Simulation summary

rev-vdW-DF2 run on the reaction Ta(NH3)I3* → Ta(NH3)I2* + I* on N-terminated ε-TaN(10-11) (remark: this method puts whole depositions too far uphill) finished: energy of reaction with all species adsorbed separately = -0.68 eV
r²SCAN+rVV10 run on amorphous HfO₂ with 6.7 OH per 100 Å² of surface, reaction O-H* + Hf(MeCp)2Me2 → O-Hf(MeCp)2Me* + CH4 (Hf(MeCp)2Me2 = dimethylbis(methylcyclopentadienyl)hafnium) at a full inhibitor layer of butanethiol (bound by BuSH + OH* → C4H9S* + H2O; 3.3 per nm²), surface cell area 1.19 nm² (remark: a surface atom is drawn up, over an unknown barrier; an unconfirmed saddle; one patch of a glass that a learned potential made) finished: reacting H···C separation at the transition state = 1.47 Å, reacting Hf···O separation at the transition state = 2.34 Å, reacting O···H separation at the transition state = 1.12 Å, reacting Hf···C separation at the transition state = 2.47 Å
r²SCAN+rVV10 run on amorphous Si₃N₄ with surface densities of 4.3 NH₂ and 4.3 NH per nm², reaction [C2H2N3]* + Mo(CO)6 → [C2H2N3]Mo(CO)5* + CO at a full inhibitor layer of 1,2,4-triazole (bound by triazole + NH2* → C2H2N3* + NH3; 3.4 per nm²), less one molecule per cell,, surface cell area 1.16 nm² (remark: not checked against measurements; its edge-sharing tetrahedra may be unusually reactive; one patch of a glass that a learned potential made; the slab has a lower form) finished: transition-state energy referenced to the reactants at infinite separation = 0.61 eV, energy barrier with respect to the adsorbed state = 1.33 eV, reaction energy to the adsorbed products, relative to the separated reactants = -0.22 eV, reaction energy from the separated reactants to the separated products = 0.05 eV
CCSD(T)//ωB97X-D3(BJ) run on gas-phase dissociative electron attachment e⁻ + Se(OEt)2 → Se(OEt)⁻ + OEt (remark: not checked against measurements; a structure keeps a stray imaginary mode) finished: 0 K thermochemical limit for the reaction = 0.64 eV